Simulation summary

manganese substituting for tungsten next to one hydrogen adatom in free-standing monolayer 2H-WS$_2$ / r²SCAN+rVV10 / thermodynamically stable charge state with the Fermi level at mid-gap 0.00 e
interstitial selenium embedded within a suspended 2H-phase WSe$_2$ monolayer subjected to 2% equibiaxial compression / HSE06 hybrid DFT / thermodynamically stable charge state with the Fermi level at mid-gap 0.00 e / q$_{max}$ (stable charge states) 1 e / minimum stable charge state -1 e
antimony adatom on a free-standing trigonal-prismatic (2H) MoTe$_2$ monolayer / rev-vdW-DF2 / thermodynamically stable charge state with the Fermi level at mid-gap 0.00 e
substitutional Sn on the N site (Sn_N) in freestanding monolayer h-BN / r²SCAN+rVV10 / thermodynamically stable charge state with the Fermi level at mid-gap 0.00 e
H interstitial within a freestanding 2H-MoS$_2$ monolayer / HSE06 hybrid DFT / thermodynamically stable charge state with the Fermi level at mid-gap 1 e / q$_{max}$ (stable charge states) 1 e / minimum stable charge state 0.00 e
Nb on Mo's site in free-standing monolayer MoSSe (Janus 2H) / HSE06 hybrid DFT / thermodynamically stable charge state with the Fermi level at mid-gap -1 e / q$_{max}$ (stable charge states) 0.00 e / minimum stable charge state -1 e
free-standing 1T-SnS$_2$ monolayer with H at the S site / r²SCAN+rVV10 / thermodynamically stable charge state with the Fermi level at mid-gap 1 e
an adatom of Bi on free-standing monolayer 1T-PtSe2 / rev-vdW-DF2 / thermodynamically stable charge state with the Fermi level at mid-gap 0.00 e
H_ads on free-standing monolayer puckered GeS / r²SCAN+rVV10 / thermodynamically stable charge state with the Fermi level at mid-gap 1 e
C on Se's site in free-standing monolayer InSe / dielectric-dependent range-separated hybrid r²SCAN (remark: a charge is only barely stable) / thermodynamically stable charge state with the Fermi level at mid-gap 0.00 e / q$_{max}$ (stable charge states) 2 e / minimum stable charge state -1 e
P substitutional at the Se site of freestanding single-layer GaSe / dielectric-dependent range-separated hybrid r²SCAN / thermodynamically stable charge state with the Fermi level at mid-gap -1 e / q$_{max}$ (stable charge states) 1 e / minimum stable charge state -1 e
bismuth adatom on a free-standing trigonal-prismatic (2H) MoSe$_2$ monolayer / dielectric-dependent range-separated hybrid r²SCAN / thermodynamically stable charge state with the Fermi level at mid-gap 0.00 e / q$_{max}$ (stable charge states) 1 e / minimum stable charge state 0.00 e